Calculated properties

Q: What does HSE06 with r2SCAN's spin-orbit shift give for MgCl2 on WTe2?
A: The calculated bandgap of WTe2 is 1.14 eV and the calculated bandgap of MgCl2 is 7.44 eV.

Q: What does HSE06 with r2SCAN's spin-orbit shift give for monolayer PbBi2Te4 stacked on monolayer In2Se3-up?
A: The calculated bandgap of In2Se3-up is 1.50 eV.

Task: estimate the HSE06 with r2SCAN's spin-orbit shift result for monolayer BiTeCl stacked on monolayer WSeTe (remark: unreliable, as it has next to no gap).
Answer: calculated bandgap of WSeTe 1.49 eV and calculated bandgap of BiTeCl 1.54 eV

Task: estimate the HSE06 with r2SCAN's spin-orbit shift result for monolayer PtSe2 stacked on monolayer GaSe.
Answer: calculated bandgap of GaSe 2.98 eV and calculated bandgap of PtSe2 1.74 eV

Task: estimate the HSE06 with r2SCAN's spin-orbit shift result for PtSeS on Mo0.25W0.75Se2.
Answer: calculated bandgap of Mo0.25W0.75Se2 1.74 eV and calculated bandgap of PtSeS 2.11 eV

Q: What does HSE06 with r2SCAN's spin-orbit shift give for ZrSe2 on PtSeS?
A: The calculated bandgap of PtSeS is 2.11 eV and the calculated bandgap of ZrSe2 is 1.08 eV.

Q: What does HSE06 with r2SCAN's spin-orbit shift give for monolayer ZrSeS stacked on monolayer HfS2?
A: The calculated bandgap of HfS2 is 2.01 eV and the calculated bandgap of ZrSeS is 1.38 eV.

Q: What does HSE06 with r2SCAN's spin-orbit shift give for GaSe on MoTeS?
A: The calculated bandgap of MoTeS is 1.49 eV and the calculated bandgap of GaSe is 2.98 eV.

Task: estimate the HSE06 with r2SCAN's spin-orbit shift result for monolayer Bi2Te2Se stacked on monolayer PbI2.
Answer: calculated bandgap of PbI2 2.54 eV

Task: estimate the HSE06 with r2SCAN's spin-orbit shift result for monolayer Bi2Te2Se stacked on monolayer MoTeS.
Answer: calculated bandgap of MoTeS 1.49 eV

Q: What does HSE06 with r2SCAN's spin-orbit shift give for monolayer InOBr stacked on monolayer MoSTe?
A: The calculated bandgap of MoSTe is 1.49 eV and the calculated bandgap of InOBr is 3.65 eV.

Task: estimate the HSE06 with r2SCAN's spin-orbit shift result for monolayer CF stacked on monolayer WTe2.
Answer: calculated bandgap of WTe2 1.14 eV and calculated bandgap of CF 4.91 eV

Q: What does HSE06 with r2SCAN's spin-orbit shift give for monolayer PdSe2 stacked on monolayer WSeTe?
A: The calculated bandgap of WSeTe is 1.49 eV and the calculated bandgap of PdSe2 is 2.25 eV.

Task: estimate the HSE06 with r2SCAN's spin-orbit shift result for monolayer BiOI stacked on monolayer SnSe2.
Answer: calculated bandgap of SnSe2 1.45 eV and calculated bandgap of BiOI 2.01 eV

Q: What does HSE06 with r2SCAN's spin-orbit shift give for monolayer CdBr2 stacked on monolayer ZrSSe?
A: The calculated bandgap of ZrSSe is 1.38 eV and the calculated bandgap of CdBr2 is 4.38 eV.

Q: What does HSE06 with r2SCAN's spin-orbit shift give for monolayer MoSeTe stacked on monolayer Mo0.75W0.25S2?
A: The calculated bandgap of Mo0.75W0.25S2 is 2.06 eV and the calculated bandgap of MoSeTe is 1.59 eV.

Task: estimate the HSE06 with r2SCAN's spin-orbit shift result for monolayer InOCl stacked on monolayer In2Se3-tet.
Answer: calculated bandgap of In2Se3-tet 1.50 eV and calculated bandgap of InOCl 4.25 eV

Task: estimate the HSE06 with r2SCAN's spin-orbit shift result for monolayer ScOBr stacked on monolayer ZrSeS.
Answer: calculated bandgap of ZrSeS 1.38 eV and calculated bandgap of ScOBr 4.83 eV

Task: estimate the HSE06 with r2SCAN's spin-orbit shift result for PtTe2 on In2Se3-oct (remark: unreliable, as it has next to no gap).
Answer: calculated bandgap of In2Se3-oct 1.50 eV and calculated bandgap of PtTe2 0.646 eV

Q: What does HSE06 with r2SCAN's spin-orbit shift give for monolayer PtSTe stacked on monolayer WSe2?
A: The calculated bandgap of WSe2 is 1.72 eV and the calculated bandgap of PtSTe is 1.23 eV.

Task: estimate the HSE06 with r2SCAN's spin-orbit shift result for MoSi2N4 on GaS.
Answer: calculated bandgap of GaS 3.30 eV and calculated bandgap of MoSi2N4 2.40 eV

Q: What does HSE06 with r2SCAN's spin-orbit shift give for monolayer ZrSSe stacked on monolayer BiTeBr?
A: The calculated bandgap of BiTeBr is 1.41 eV and the calculated bandgap of ZrSSe is 1.38 eV.

Task: estimate the HSE06 with r2SCAN's spin-orbit shift result for monolayer HfSe2 stacked on monolayer Mo0.5W0.5S2.
Answer: calculated bandgap of Mo0.5W0.5S2 2.05 eV and calculated bandgap of HfSe2 1.13 eV

Task: estimate the HSE06 with r2SCAN's spin-orbit shift result for monolayer PdS2 stacked on monolayer SnS2.
Answer: calculated bandgap of SnS2 2.46 eV and calculated bandgap of PdS2 2.21 eV